DFT results

AgGeSiP$_3$ [Cm, no. 8] by r²SCAN+rVV10 -> shear elastic modulus 41 GPa, modulus of elasticity 107 GPa
Zn2SnGeP4 [I-4] by Boltzmann equation in r²SCAN -> coherence fraction κ$_C$/(κ$_P$ + κ$_C$) at 300 K from r2SCAN BTE calculations 0.24 %, κ$_{ph}$ anisotropy ratio (max/min, 300 K, r2SCAN-BTE) 1.02, minimum principal component of κ$_{ph}$(300 K) from the BTE at the r²SCAN level 32.04 W m-1 K-1, average phonon linewidth-to-frequency ratio at 300 K from the Boltzmann transport equation with r2SCAN 0.63 %, average lattice thermal conductivity at 300 K from the Boltzmann transport equation with r2SCAN 32.53 W m-1 K-1